Computed values

Crystal & Symmetry & System & Theory & Remark & Result \\
\hline
ordered Hf0.5Ti0.5O2 & P2_1, No. 4 & - & PBEsol & doubtful & hole conductivity effective mass (directional harmonic mean) 3.436 m_0 \\
YSc3AlN5 & Cm, No. 8 & - & vdW-DF & - & hole conductivity effective mass (directional harmonic mean) 0.430 m_0 \\
Na5LiS6 & Amm2 & - & PBE & - & hole conductivity effective mass (directional harmonic mean) 1.009 m_0 \\
ordered In0.75Ga0.25Se0.75S0.25 & - & 2D slab, in-plane strain: +0.75%, biaxial & PBEsol & doubtful & hole conductivity effective mass (directional harmonic mean) 6.021 m_0 \\
PbZrO3 & I4/mcm, No. 140 & - & PBEsol & - & hole conductivity effective mass (directional harmonic mean) 0.728 m_0 \\
ordered Hf0.5Zr0.5Sn0.5Ge0.5O4 & Pm, No. 6 & - & PBE & - & hole conductivity effective mass (directional harmonic mean) 1.788 m_0 \\
YPaO4 & I4_1/amd, No. 141 & under biaxial strain of +4.5% in the (001) plane & r²SCAN & - & hole conductivity effective mass (directional harmonic mean) 1.123 m_0; total energy per atom referenced to zero strain 67.64 meV/atom; average in-plane stress (tensile positive) 17.55 GPa \\
Na2ZrWCl6 & P-3m1, No. 164 & - & PBE & - & hole conductivity effective mass (directional harmonic mean) 0.250 m_0 \\
willemite-II Si3N4 & - & under biaxial strain of -1.5% in the (110) plane & GLLB-SC & doubtful & hole conductivity effective mass (directional harmonic mean) 1.427 m_0 \\
BiSeI & Pnma & on the lattice of BiSI & r²SCAN+D3(BJ) & doubtful & hole conductivity effective mass (directional harmonic mean) 0.574 m_0 \\
YIn4N5 & I4/m, No. 87 & under biaxial strain of -1.5% in the (001) plane & LDA & - & hole conductivity effective mass (directional harmonic mean) 0.692 m_0 \\
ordered SnZr0.5Ti0.5O3 & Pmm2, No. 25 & - & r²SCAN & doubtful & hole conductivity effective mass (directional harmonic mean) 0.555 m_0 \\
BaPbHf2O6 & P4/mmm, No. 123 & strained +5.4% in shear between [100] and [001] & r²SCAN & doubtful & hole conductivity effective mass (directional harmonic mean) 1.508 m_0 \\
RuFeS4 & P2/m, No. 10 & - & LDA & doubtful & hole conductivity effective mass (directional harmonic mean) 0.831 m_0 \\
B6N5P & R3, No. 146 & (0001) plane strained biaxially by -3.6%, remaining dimensions unchanged & revPBE & - & hole conductivity effective mass (directional harmonic mean) 0.755 m_0 \\
SrAl2SnO6 & I-42m, No. 121 & - & AM05 & - & hole conductivity effective mass (directional harmonic mean) 1.174 m_0 \\
Mo2SeTe3 & P-6m2 & - & r²SCAN & doubtful & hole conductivity effective mass (directional harmonic mean) 1.448 m_0 \\
Ba2BiTaO6 & Amm2, No. 38 & using the Pb2BiTaO6 cell parameters & LDA & doubtful & hole conductivity effective mass (directional harmonic mean) 0.273 m_0 \\
ordered Ge2Sn0.5Si0.5N4 & R3m, No. 160 & (0001) plane strained biaxially by +1%, remaining dimensions unchanged & PBEsol & - & hole conductivity effective mass (directional harmonic mean) 0.730 m_0; total energy per atom referenced to zero strain 3.538 meV/atom; average in-plane stress (tensile positive) 5.739 GPa \\
ordered Sn0.5Si0.5O2 & P2_1, No. 4 & uniaxial strain ∥ [100]: +2.4% & PBEsol & - & hole conductivity effective mass (directional harmonic mean) 4.474 m_0; total energy per atom referenced to zero strain 0.384 meV/atom; σ (uniaxial, tension positive) 0.672 GPa \\
NbS2Cl2 & C2/m, No. 12 & uniaxial strain ∥ [100]: -1.6% & GLLB-SC & - & hole conductivity effective mass (directional harmonic mean) 2.251 m_0 \\
Sc5InN6 & C2/m & +3% biaxial strain in the (001) plane & PBEsol & - & hole conductivity effective mass (directional harmonic mean) 0.543 m_0; average in-plane stress (tensile positive) 10.47 GPa \\
NaY2FeO6 & R-3, No. 148 & uniaxial strain ∥ [0001]: +3% & r²SCAN & - & hole conductivity effective mass (directional harmonic mean) 3.302 m_0; highest spin moment of any atom 2.616 μB; total energy per atom referenced to zero strain 4.767 meV/atom; σ (uniaxial, tension positive) 4.504 GPa \\
GaAl3PAs3 & Cm & - & PBE & - & hole conductivity effective mass (directional harmonic mean) 0.219 m_0 \\